r²SCAN+rVV10 gives the ligand transfer O* + PCl3 → O-PCl2* + Cl*, which hands Cl to a top Si atom (originally bonded to 4 O) on a-SiO2 carrying 1.4 free OH nm⁻² (surface unit cell of 1.45 nm²) (remark: one patch of a glass that a learned potential made; the site is in a strained three-membered ring; the surface is metastable, as it has a lower form) a transition-state Bader charge of the reacting Si atom of 3.25 e, a transition-state Bader charge of the reacting O atom of -1.51 e, a transition-state Bader charge of the reacting P atom of 1.53 e and a transition-state Bader charge of the reacting Cl atom of -0.56 e.